Calculated properties

We ran our DFT code (r2SCAN) on MoS2 incorporating 30% WS2 and 10^20.7 niobium atoms per cm³, grown at 1100 °C with anion share 0.75 under a hydrogen pressure of 10^−4 bar and subsequently heat-treated at 675 °C (remark: hydrogen from H2 or its compound with the anion, whichever gives it the lower chemical potential; in holes, at the solubility limit) and found that its log10 doping limit (cm⁻³) is 20.84. When a crystal of BP grown at anion share 0.5 and a temperature of 1100 °C, with beryllium doping of 10^19 per cm³ is calculated with VASP (PBEsol with hybrid band edges), the log10 of the hole concentration in cm⁻³ is 18.76, the log10 of the solubility limit in cm⁻³ is 18.90 and the dopant chemical potential relative to saturation is 0.0536 eV. When Sc3Te4Cl (space group C2/m) is calculated with r2SCAN+rVV10, the calculated energy band gap is 0.35 eV. When Sm2YbCF4 (space group R-3m) is calculated with r2SCAN, the volumetric mass density is 7.62 g/cm³, the signed distance to the hull of all other phases (positive above) is -15 meV per atom and the Fermi-level density of states is 0.66 per eV per atom. When a crystal of Cu2O grown at anion share 0.5 and a temperature of 630 °C, with lithium doping of 10^19 per cm³ is calculated with VASP (PBEsol with hybrid band edges), the log10(compensating charge concentration [cm^-3]) is 17.96. We ran r2SCAN on ReCo3Si4 (space group R3) and found that its volumetric mass density is 8.47 g/cm³, its signed distance to the hull of all other phases (positive above) is 66 meV per atom, its cohesive energy is 5.43 eV/atom and its Fermi-level density of states is 0.08 per eV per atom. We ran HSE06 on Tl3AlSe4 (space group I-42m) and found that its calculated smallest direct gap is 1.20 eV. We ran PBEsol on Na2MoO4 (sodium molybdate) (space group Fddd) and found that its formation energy per atom is -2.06 eV/atom. Measurements on Na2MoO4 (Fd-3m) find a formation enthalpy of -1468.1 kJ/mol (298 K). We ran r2SCAN on Ni2In2Bi (space group P-3m1) and found that its calculated energy band gap is 0.00 eV. We ran r2SCAN-D4 geometry with van der Waals radii on the +0.6% strained MOF Ni(pyz)2ZrF6 and found that its pore limiting diameter (PLD) is 3.03 Å. When PdTaNbS6 (space group Cm) is calculated with r2SCAN+rVV10, the volumetric mass density is 5.42 g/cm³, the signed distance to the hull of all other phases (positive above) is 0 meV per atom, the cohesive energy is 5.20 eV/atom and the Fermi-level density of states is 0.12 per eV per atom. When Sr2CuO4 (space group I4/mmm) is calculated with r2SCAN, the net magnetic moment μ is 0.00 Bohr magnetons per atom.